Simulation summary

compound & space group & case & theory & remark & result \\
\hline
ScPd5As & P4/mmm & Si substituting for As, 1 in 4 & PBEsol & - & density of states within about 0.4 eV of the Fermi level 0.209 states/eV per atom \\
Mo$_6$ScCo$_{17}$ & C2 & - & AM05 & - & density of states within about 0.4 eV of the Fermi level 1.034 states/eV per atom \\
L12 VCo$_3$ & - & substitutional tungsten on the cobalt site (W$_{\mathrm{Co}}$), 1-in-24 replacement & PBEsol & - & density of states within about 0.4 eV of the Fermi level 1.015 states/eV per atom \\
BaCaSr$_2$Cd$_4$ & Pm & - & PBEsol & - & density of states within about 0.4 eV of the Fermi level 0.848 states/eV per atom; energy of mixing from BaSrCd2 and CaSrCd2 in the R3m structure 2.089 meV/atom \\
Ca$_3$ZnN & Pm$\bar{3}$m & substitutional sulfur on the nitrogen site (S$_{\mathrm{N}}$), 1-in-8 replacement & rVV10 & - & density of states within about 0.4 eV of the Fermi level 0.668 states/eV per atom \\
Nb$_4$BC$_7$ & P$\bar{6}$m2 & - & HISS & - & density of states within about 0.4 eV of the Fermi level 0.243 states/eV per atom \\
MoCo$_3$ & I4/mmm & - & LDA & - & density of states within about 0.4 eV of the Fermi level 1.245 states/eV per atom; spin polarisation near the Fermi level -14.35 %; largest spin moment on one atom 0.822 μB \\
HfNb$_2$C$_3$ & P$\bar{3}$m1 & substitutional titanium on the niobium site (Ti$_{\mathrm{Nb}}$), 1-in-8 replacement & r²SCAN+SOC & - & density of states within about 0.4 eV of the Fermi level 0.273 states/eV per atom \\
Ag$_4$Al$_3$ & P1 & neutral silver vacancy (V$_{\mathrm{Ag}}$) (site 3 of 4), 28-atom simulation cell & LDA & - & density of states within about 0.4 eV of the Fermi level 0.309 states/eV per atom \\
CsRb$_3$KNaAs$_2$ & P3m1 & - & PBEsol & - & density of states within about 0.4 eV of the Fermi level 0.601 states/eV per atom; energy of mixing from Rb4KNaAs2 and Cs4KNaAs2 in the P-6m2 structure 2.924 meV/atom \\
Rh$_3$CoNi$_{12}$ & P4/mmm & substitutional platinum on the nickel site (Pt$_{\mathrm{Ni}}$) (site 2 of 5), 8.33% Pt substitution & PBEsol & - & density of states within about 0.4 eV of the Fermi level 1.552 states/eV per atom; spin polarisation near the Fermi level -39.40 %; net spin moment of the cell 10.91 μB; largest spin moment on one atom 1.834 μB \\
Ge5Si3C6 & P1 & - & PBEsol+D3(BJ) & - & density of states within about 0.4 eV of the Fermi level 0.109 states/eV per atom \\
pentatantalum trisilicide & Fmmm & substitutional manganese on the silicon site (Mn$_{\mathrm{Si}}$) (10-fold site), 1-in-12 replacement & r²SCAN & - & density of states within about 0.4 eV of the Fermi level 0.325 states/eV per atom; spin polarisation near the Fermi level -6.93 %; net spin moment of the cell 3.815 μB; largest spin moment on one atom 3.489 μB \\
K$_2$TiNbO$_6$ & P4mm & neutral potassium vacancy (V$_{\mathrm{K}}$) (site 1 of 2), 30-atom simulation cell & r²SCAN+D3(BJ)-ATM & - & density of states within about 0.4 eV of the Fermi level 0.340 states/eV per atom; spin polarisation near the Fermi level -77.87 %; net spin moment of the cell 3.977 μB; largest spin moment on one atom 0.549 μB \\
La$_2$Pt$_3$As & Fmmm & substitutional bismuth on the arsenic site (Bi$_{\mathrm{As}}$), 1-in-6 replacement & PBEsol & - & density of states within about 0.4 eV of the Fermi level 0.503 states/eV per atom \\
Ir$_2$PdZn$_4$ & I4/mmm & neutral palladium vacancy (V$_{\mathrm{Pd}}$), 28-atom simulation cell & PBEsol & - & density of states within about 0.4 eV of the Fermi level 0.300 states/eV per atom \\
Y$_5$Ir$_2$Sb & I4/mcm & substitutional lanthanum on the yttrium site (La$_{\mathrm{Y}}$) (3-fold site), 10% La substitution & r²SCAN & - & density of states within about 0.4 eV of the Fermi level 0.812 states/eV per atom \\
SrPdZnGa2 & I-4m2 & neutral Zn-on-Pd antisite, 25-atom cell & PBEsol & - & density of states within about 0.4 eV of the Fermi level 0.469 states/eV per atom \\
HfAuAl & P31m & neutral aluminum on the hafnium site (Al$_{\mathrm{Hf}}$), 27-atom simulation cell & HSE12s & - & density of states within about 0.4 eV of the Fermi level 0.248 states/eV per atom \\
Ba$_2$IrGaN & P4/mmm & bismuth-on-iridium substitution, 1 in 6 & PBEsol & - & density of states within about 0.4 eV of the Fermi level 0.609 states/eV per atom \\
Ba$_2$SrMg & P4/mmm & substitutional indium on the magnesium site (In$_{\mathrm{Mg}}$), 1-in-8 replacement & HSE06 & - & density of states within about 0.4 eV of the Fermi level 1.000 states/eV per atom \\
SrAu$_2$Ge$_2$ & Cmme & - & r²SCAN+SOC & - & density of states within about 0.4 eV of the Fermi level 0.377 states/eV per atom \\
BaIr$_2$PdGa$_4$ & R$\bar{3}$m & - & r²SCAN+SOC & doubtful & density of states within about 0.4 eV of the Fermi level 0.362 states/eV per atom \\
CoAu$_2$Cu$_3$Sn$_6$ & P3m1 & substitutional zinc on the copper site (Zn$_{\mathrm{Cu}}$) (next to 1 Co, 1 Cu and 6 Sn), 1-in-9 replacement & HSE06 & - & density of states within about 0.4 eV of the Fermi level 0.350 states/eV per atom \\